formula	space group	system	theory	remark	result
AlSnNbO6	P42nm	-	Meep, on r2SCAN with the gap of HSE06	-	wire-grid polarizer extinction ratio at 193 nm 25.3 dB; wire-grid transmittance T at λ = 193 nm 28 %
KTaSb2O6	Pa-3, no. 205	gap: own, wavelength: 193, period: 100, width: 30, height: 150	Meep, on r2SCAN	-	wire-grid polarizer extinction ratio at 193 nm 20.7 dB; wire-grid transmittance T at λ = 193 nm 29 %
Na3Se4	C2	-	Meep, on r2SCAN+rVV10 with the gap of HSE06	-	wire-grid polarizer extinction ratio at 193 nm 37.1 dB; wire-grid transmittance T at λ = 193 nm 29 %
In2TeO5	P-1, no. 2	-	Meep, on r2SCAN+rVV10 with the gap of HSE06	-	wire-grid polarizer extinction ratio at 193 nm 36.4 dB; wire-grid transmittance T at λ = 193 nm 28 %
magnesium niobium nitride (Mg3Nb2N5)	C2/m, no. 12	-	Meep, on r2SCAN	-	wire-grid polarizer extinction ratio at 193 nm 38.7 dB; wire-grid transmittance T at λ = 193 nm 25 %
NaGeN	P63mc, no. 186	-	Meep, on r2SCAN with the gap of HSE06	-	wire-grid polarizer extinction ratio at 193 nm 31.2 dB; wire-grid transmittance T at λ = 193 nm 26 %
Li2Ba6AgRe3N12	P21/m, no. 11	gap: own, wavelength: 193, period: 100, width: 30, height: 150	Meep, on r2SCAN with the gap of VASP's r2SCAN	-	wire-grid polarizer extinction ratio at 193 nm 46.5 dB; wire-grid transmittance T at λ = 193 nm 28 %
copper(II) titanate	Cc, no. 9	-	Meep, on r2SCAN+U with the gap of HSE06	-	wire-grid polarizer extinction ratio at 193 nm 47.7 dB; wire-grid transmittance T at λ = 193 nm 27 %
BaLa2S2F4	I4/mmm, no. 139	-	Meep, on r2SCAN with the gap of HSE06	-	wire-grid polarizer extinction ratio at 193 nm 30.2 dB; wire-grid transmittance T at λ = 193 nm 28 %
brannerite cadmium metavanadate	-	gap: HSE06, wavelength: 193, period: 100, width: 30, height: 150	Meep, on r2SCAN with the gap of HSE06	-	wire-grid polarizer extinction ratio at 193 nm 42.6 dB; wire-grid transmittance T at λ = 193 nm 29 %
rhenium triboride	P63/mmc, no. 194	-	Meep, on r2SCAN	-	wire-grid polarizer extinction ratio at 193 nm 27.9 dB; wire-grid transmittance T at λ = 193 nm 28 %
antimony(III) oxide fluoride	P21/c, no. 14	gap: HSE06, wavelength: 193, period: 100, width: 30, height: 150	Meep, on r2SCAN with the gap of HSE06	-	wire-grid polarizer extinction ratio at 193 nm 28.1 dB; wire-grid transmittance T at λ = 193 nm 31 %
GeOS	I212121	-	Meep, on r2SCAN with the gap of HSE06	-	wire-grid polarizer extinction ratio at 193 nm 37.5 dB; wire-grid transmittance T at λ = 193 nm 29 %
disodium ditungstate	P21, no. 4	-	Meep, on r2SCAN with the gap of HSE06	-	wire-grid polarizer extinction ratio at 193 nm 29.3 dB; wire-grid transmittance T at λ = 193 nm 27 %
Ba16Ga8TaNb7O48	Fm-3m, no. 225	gap: HSE06, wavelength: 193, period: 100, width: 28, height: 150	Meep, on r2SCAN with the gap of HSE06	-	wire-grid polarizer extinction ratio at 193 nm 47.7 dB; wire-grid transmittance T at λ = 193 nm 33 %
Mg2Hg2Te3I2	P-4m2, no. 115	-	Meep, on r2SCAN+rVV10 with the gap of HSE06	-	wire-grid polarizer extinction ratio at 193 nm 29.4 dB; wire-grid transmittance T at λ = 193 nm 27 %
ordered In0.8Ga0.2N	P42/mnm, no. 136	-	Meep, on r2SCAN+rVV10 with the gap of HSE06	-	wire-grid polarizer extinction ratio at 193 nm 55.8 dB; wire-grid transmittance T at λ = 193 nm 28 %
Cs4PrDy2BiSeS7	Cm	-	Meep, on r2SCAN with the gap of HSE06	a lower bound	wire-grid polarizer extinction ratio at 193 nm 64.4 dB
Y2AlTeSeBr3Cl2	P-1, no. 2	-	Meep, on r2SCAN with the gap of HSE06	-	wire-grid polarizer extinction ratio at 193 nm 42.6 dB; wire-grid transmittance T at λ = 193 nm 27 %
Ba6Ga2O3N4	P-1, no. 2	-	Meep, on r2SCAN with the gap of HSE06	-	wire-grid polarizer extinction ratio at 193 nm 35.1 dB; wire-grid transmittance T at λ = 193 nm 30 %
As2O2S	P1, no. 1	gap: G0W0, wavelength: 193, period: 100, width: 30, height: 150	Meep, on r2SCAN+rVV10 with the gap of G0W0@r2SCAN	-	wire-grid polarizer extinction ratio at 193 nm 37.8 dB; wire-grid transmittance T at λ = 193 nm 25 %
CaDyTiNbO4N2	P21, no. 4	-	Meep, on r2SCAN with the gap of HSE06	-	wire-grid polarizer extinction ratio at 193 nm 48.1 dB; wire-grid transmittance T at λ = 193 nm 27 %
MgHfTe2IBr	P3m1	gap: own, wavelength: 193, period: 100, width: 30, height: 150	Meep, on r2SCAN+D4	-	wire-grid polarizer extinction ratio at 193 nm 39.2 dB; wire-grid transmittance T at λ = 193 nm 26 %
Ge2As2S7	Fdd2, no. 43	-	Meep, on r2SCAN with the gap of HSE06	-	wire-grid polarizer extinction ratio at 193 nm 43.2 dB; wire-grid transmittance T at λ = 193 nm 27 %